- C_Hf defect near the interface between amorphous HfO$_2$ and the amorphous InGaZn$_4$O$_7$ beneath it, 1.2 Å into the amorphous HfO2 from interface 1, at a site bonded to 5 O: HISS (remark: one site in one model; includes a wider rearrangement of the stack; involves a charge at which the stack's own anions bond to each other; the same calculation in HSE06 missed its lab check) E(+2/0) − E$_V$, with E$_V$ of amorphous InGaZn$_4$O$_7$ 2.11 eV
- extra C atom at an interstitial site near the amorphous Al$_2$O$_3$/amorphous InGaZn$_4$O$_7$ interface, 0.1 Å into the amorphous Al2O3 from interface 2, bonded to 2 O + 1 Zn at charge +3, bonded to 1 Ga + 1 O + 1 Zn at charge 0: TASK (remark: one site in one model; one charge is only metastable; includes a wider rearrangement of the stack; the defect moves or rebonds away from this site; the same calculation in HSE06 missed its lab check) E(+2/+1) − E$_V$, with E$_V$ of amorphous InGaZn$_4$O$_7$ 3.63 eV, E(+2/0) − E$_V$, with E$_V$ of amorphous InGaZn$_4$O$_7$ 2.86 eV